First-principles data

## Pd2InHf (P4/mmm, tetragonal)
DFT-LDA results
formation energy per atom: -0.7 eV per atom